Calculated properties

amorphous In-Ga oxide (In:Ga = 1:2), O atom (neighbours Ga at 1.84 Å (which has 4 O), Ga at 1.90 Å (4 O), In at 2.11 Å (5 O); 2.45 Å from the defect) at an O vacancy (charge +2; the missing O was bonded to 2 In and 2 Ga; nearest metals Ga at 2.3 Å, In at 2.4 Å, Ga at 2.4 Å, In at 2.4 Å and Ga at 3.3 Å)
functional: LAK on r²SCAN geometries
remark: such values missed their lab check; a learned potential made the glass
C_Q(¹⁷O): 5.04 MHz
electric field gradient asymmetry parameter: 0.79

amorphous oxide with a metal composition of In:Ga:Zn = 4:1:1, O atom (bonded to 3 In; 2.85 Å from the defect) at an O vacancy holding two H (charge +2; as one H on metal and a hydroxyl; the missing O was bonded to 3 In; nearest metals In at 2.1 Å, In at 2.1 Å, In at 2.2 Å, In at 3.0 Å and In at 3.5 Å)
functional: HSE06 on r²SCAN geometries
remark: such values missed their lab check; a learned potential made the glass; the structure isn't a minimum in HSE06; the sign means little, as η is near 1
C_Q(¹⁷O): 3.78 MHz

amorphous gallium-zinc oxide (1:2 Ga:Zn), O atom (bonded to 1 Ga and 3 Zn; 3.69 Å from the defect) at an O vacancy (charge +2; the missing O was bonded to 4 Zn; nearest metals Zn at 2.4 Å, Zn at 2.5 Å, Zn at 2.7 Å, Zn at 2.8 Å and Zn at 3.2 Å)
functional: DFT (r2SCAN)
remark: such values missed their lab check; a learned potential made the glass
C_Q(¹⁷O): 2.59 MHz
electric field gradient asymmetry parameter: 0.62

amorphous oxide with a metal composition of In:Ga:Zn = 2:3:1, O atom (bonded to 1 In and 2 Ga; 2.61 Å from the defect) at an O vacancy holding one H (charge -1; as H on metal; the missing O was bonded to 1 In, 2 Ga and 1 Zn; nearest metals Zn at 1.6 Å, Ga at 2.0 Å, Ga at 2.1 Å, In at 2.5 Å and Ga at 2.9 Å)
functional: DFT (r2SCAN)
remark: such values missed their lab check; a learned potential made the glass; it may ionize in a larger cell; metals trap two of the electrons, and in HSE06 such forms are almost never as stable as charge +1
C_Q(¹⁷O): 5.34 MHz
electric field gradient asymmetry parameter: 0.82

amorphous gallium-zinc oxide (1:1 Ga:Zn), O atom (bonded to 2 Ga and 1 Zn; 2.93 Å from the defect) at an O vacancy holding two H (charge +2; as one H on metal and a hydroxyl; the missing O was bonded to 2 Ga and 1 Zn; nearest metals Ga at 1.9 Å, Ga at 1.9 Å, Ga at 3.5 Å, Zn at 3.8 Å and Ga at 3.8 Å)
functional: DFT (r2SCAN)
remark: such values missed their lab check; a learned potential made the glass; includes a lasting rearrangement of the glass
C_Q(¹⁷O): 5.64 MHz
electric field gradient asymmetry parameter: 0.74

amorphous indium-zinc oxide (5:1 In:Zn), O atom (bonded to 4 In; 3.04 Å from the defect) at an O vacancy (charge +2; the missing O was bonded to 3 In; nearest metals In at 1.9 Å, In at 2.1 Å, In at 3.0 Å, In at 3.6 Å and In at 3.7 Å)
functional: LAK on r²SCAN geometries
remark: such values missed their lab check; a learned potential made the glass; includes a lasting rearrangement of the glass; the sign means little, as η is near 1
C_Q(¹⁷O): -2.92 MHz

amorphous Ga-Zn oxide (Ga:Zn = 5:1), O atom (bonded to 3 Ga and 1 Zn; to 2 Ga and 1 Zn without the defect; 2.32 Å from the defect) at an O vacancy holding one H (charge -1; as H on metal; the missing O was bonded to 3 Ga; nearest metals Ga at 1.8 Å, Ga at 1.8 Å, Ga at 2.5 Å, Ga at 3.4 Å and Ga at 3.7 Å)
functional: DFT (r2SCAN)
remark: such values missed their lab check; a learned potential made the glass; metals trap two of the electrons
C_Q(¹⁷O): 1.90 MHz
electric field gradient asymmetry parameter: 0.60

amorphous gallium-zinc oxide (2:1 Ga:Zn), O atom (bonded to 2 Ga and 1 Zn; to 3 Ga and 1 Zn without the defect; 1.94 Å from the defect) at an O vacancy (charge +2; the missing O was bonded to 2 Ga and 1 Zn; nearest metals Zn at 1.7 Å, Ga at 2.2 Å, Ga at 2.6 Å, Ga at 3.1 Å and Zn at 3.1 Å)
functional: HSE06 on r²SCAN geometries
remark: such values missed their lab check; a learned potential made the glass; includes a lasting rearrangement of the glass
C_Q(¹⁷O): 4.67 MHz

In2O3 with an amorphous structure, O atom (bonded to 3 In; 3.83 Å from the defect) at two interstitial H from a split H2 (charge 0; as one H on metal and a hydroxyl; the metals nearest to either H are In at 1.9 Å, In at 2.1 Å, In at 2.6 Å, In at 2.6 Å and In at 3.1 Å)
functional: HSE06 on r²SCAN geometries
remark: such values missed their lab check; a learned potential made the glass; includes a lasting rearrangement of the glass
C_Q(¹⁷O): 3.21 MHz

amorphous In-Zn oxide (In:Zn = 1:2), O atom (bonded to 1 In and 3 Zn; 3.30 Å from the defect) at interstitial H (charge -1; as a hydroxyl; nearest metals Zn at 2.2 Å, Zn at 2.2 Å, Zn at 2.6 Å, In at 2.7 Å and In at 2.9 Å)
functional: HSE06 on r²SCAN geometries
remark: such values missed their lab check; a learned potential made the glass; it may ionize in a larger cell; metals trap two of the electrons, and in HSE06 such forms are almost never as stable as charge +1
C_Q(¹⁷O): -1.50 MHz

amorphous In-Ga-Zn oxide (In:Ga:Zn = 1:4:1), O atom (bonded to 3 Ga; 3.00 Å from the defect) at interstitial H (charge +1; as a hydroxyl; nearest metals Ga at 2.5 Å, Ga at 2.5 Å, Ga at 2.8 Å, Ga at 2.8 Å and In at 3.0 Å)
functional: LAK on r²SCAN geometries
remark: such values missed their lab check; a learned potential made the glass
C_Q(¹⁷O): -4.61 MHz

amorphous oxide with a metal composition of In:Ga:Zn = 3:2:1, O atom (bonded to 1 In and 2 Ga; 2.86 Å from the defect) at an O vacancy (charge +2; the missing O was bonded to 2 In, 1 Ga and 1 Zn; nearest metals In at 2.5 Å, Zn at 2.5 Å, In at 2.6 Å, Ga at 3.1 Å and Ga at 3.1 Å)
functional: HSE06 on r²SCAN geometries
remark: such values missed their lab check; a learned potential made the glass; the sign means little, as η is near 1
C_Q(¹⁷O): 4.91 MHz

amorphous indium-zinc oxide (1:3 In:Zn), O atom (bonded to 2 In and 2 Zn; 4.00 Å from the defect) at interstitial H (charge -1; as H on metal; nearest metals Zn at 1.6 Å, In at 1.9 Å, Zn at 2.7 Å, Zn at 3.0 Å and Zn at 3.1 Å)
functional: HSE06 on r²SCAN geometries
remark: such values missed their lab check; a learned potential made the glass; usually not the lowest form at this charge
C_Q(¹⁷O): 3.78 MHz

amorphous oxide with a metal composition of In:Ga:Zn = 2:1:3, O atom (bonded to 2 In, 1 Ga and 1 Zn; to 1 In, 1 Ga and 1 Zn without the defect; 3.76 Å from the defect) at interstitial H (charge -1; as a hydroxyl; nearest metals Ga at 2.3 Å, Zn at 2.6 Å, Ga at 2.6 Å, In at 2.8 Å and In at 2.8 Å)
functional: HSE06 on r²SCAN geometries
remark: such values missed their lab check; a learned potential made the glass; metals trap two of the electrons, and in HSE06 such forms are almost never as stable as charge +1; includes a lasting rearrangement of the glass
C_Q(¹⁷O): 1.33 MHz

amorphous oxide with a metal composition of In:Ga:Zn = 3:1:1, O atom (bonded to 2 In, 1 Ga and 1 Zn; 2.64 Å from the defect) at an O vacancy with one H 2.9 Å away (charge -1; as H on metal; the missing O was bonded to 2 In, 1 Ga and 1 Zn; the metals nearest to the vacant site are In at 1.4 Å, Ga at 1.7 Å, In at 2.5 Å, Zn at 2.5 Å and In at 3.6 Å)
functional: HSE06 on r²SCAN geometries
remark: such values missed their lab check; a learned potential made the glass; metals trap two of the electrons, and in HSE06 such forms are almost never as stable as charge +1
C_Q(¹⁷O): -3.12 MHz

low-density non-crystalline InGaZnO4 (mass density 5.53 g/cm³), O atom (bonded to 2 In and 1 Ga; 3.53 Å from the defect) at an O vacancy holding one H (charge -1; as H on metal; the missing O was bonded to 3 In and 1 Zn; nearest metals Zn at 2.1 Å, In at 2.3 Å, In at 2.5 Å, In at 2.5 Å and In at 2.8 Å)
functional: HSE06 on r²SCAN geometries
remark: such values missed their lab check; a learned potential made the glass; it may ionize in a larger cell; metals trap two of the electrons, and in HSE06 such forms are almost never as stable as charge +1
C_Q(¹⁷O): 4.83 MHz

amorphous indium-zinc oxide (1:5 In:Zn), O atom (bonded to 2 In and 2 Zn; 3.07 Å from the defect) at an O vacancy holding one H (charge -1; as H on metal; the missing O was bonded to 1 In and 3 Zn; nearest metals Zn at 1.8 Å, Zn at 2.0 Å, Zn at 2.2 Å, In at 2.7 Å and Zn at 3.0 Å)
functional: LAK on r²SCAN geometries
remark: such values missed their lab check; a learned potential made the glass; it may ionize in a larger cell; metals trap two of the electrons, and in HSE06 such forms are almost never as stable as charge +1; includes a lasting rearrangement of the glass
C_Q(¹⁷O): 2.00 MHz

amorphous oxide with a metal composition of In:Ga:Zn = 3:1:2, O atom (bonded to 2 In and 2 Zn; 3.29 Å from the defect) at an O vacancy holding one H (charge -1; as H on metal; the missing O was bonded to 3 In and 1 Ga; nearest metals In at 2.0 Å, Ga at 2.1 Å, In at 2.2 Å, In at 2.2 Å and Zn at 3.3 Å)
functional: DFT (r2SCAN)
remark: such values missed their lab check; a learned potential made the glass; it may ionize in a larger cell; metals trap two of the electrons, and in HSE06 such forms are almost never as stable as charge +1
C_Q(¹⁷O): 2.39 MHz
electric field gradient asymmetry parameter: 0.65

amorphous indium-zinc oxide (1:1 In:Zn), O atom (bonded to 1 In and 3 Zn; 3.04 Å from the defect) at an O vacancy holding one H (charge -1; as H on metal; the missing O was bonded to 1 In and 3 Zn; nearest metals Zn at 2.2 Å, Zn at 2.2 Å, Zn at 2.2 Å, In at 2.3 Å and Zn at 2.7 Å)
functional: DFT (r2SCAN)
remark: such values missed their lab check; a learned potential made the glass; it may ionize in a larger cell; metals trap two of the electrons, and in HSE06 such forms are almost never as stable as charge +1
C_Q(¹⁷O): -1.91 MHz
electric field gradient asymmetry parameter: 0.76

amorphous indium-gallium oxide (1:5 In:Ga), O atom (bonded to 1 In and 2 Ga; 2.93 Å from the defect) at interstitial H (charge -1; as H on metal; nearest metals In at 1.7 Å, Ga at 2.3 Å, Ga at 2.7 Å, Ga at 2.9 Å and Ga at 3.0 Å)
functional: LAK on r²SCAN geometries
remark: such values missed their lab check; a learned potential made the glass; usually not the lowest form at this charge; includes a lasting rearrangement of the glass
C_Q(¹⁷O): 3.57 MHz

amorphous In-Ga-Zn oxide (In:Ga:Zn = 1:3:6), O atom (bonded to 2 Ga and 1 Zn; 3.13 Å from the defect) at an O vacancy holding one H (charge -1; as H on metal; the missing O was bonded to 1 Ga and 3 Zn; nearest metals Zn at 1.7 Å, Ga at 1.8 Å, Zn at 2.1 Å, Zn at 2.1 Å and Ga at 3.4 Å)
functional: DFT (r2SCAN)
remark: such values missed their lab check; a learned potential made the glass; it may ionize in a larger cell; metals trap two of the electrons, and in HSE06 such forms are almost never as stable as charge +1
C_Q(¹⁷O): 5.07 MHz
electric field gradient asymmetry parameter: 0.55

amorphous oxide with a metal composition of In:Ga:Zn = 1:2:1, O atom (bonded to 2 In and 1 Ga; to 1 In, 1 Ga and 1 Zn without the defect; 2.75 Å from the defect) at an O vacancy (charge +2; the missing O was bonded to 1 In and 2 Zn; nearest metals Zn at 2.0 Å, In at 2.0 Å, Zn at 2.1 Å, Ga at 3.5 Å and In at 3.7 Å)
functional: LAK on r²SCAN geometries
remark: such values missed their lab check; a learned potential made the glass; includes a lasting rearrangement of the glass
C_Q(¹⁷O): 4.25 MHz

amorphous indium-zinc oxide (2:1 In:Zn), O atom (bonded to 3 In at 2.02 to 2.12 Å), defect-free, quenched sample 5
functional: r²SCAN with semicore states
remark: such values missed their lab check; a learned potential made the glass
C_Q(¹⁷O): 4.66 MHz

Ga2O3 with an amorphous structure, O atom (bonded to 3 Ga; 3.15 Å from the defect) at an O vacancy holding two H (charge +2; as one H on metal and a hydroxyl; the missing O was bonded to 3 Ga; nearest metals Ga at 1.9 Å, Ga at 2.3 Å, Ga at 2.5 Å, Ga at 2.7 Å and Ga at 2.9 Å)
functional: HSE06 on r²SCAN geometries
remark: such values missed their lab check; a learned potential made the glass
C_Q(¹⁷O): 4.99 MHz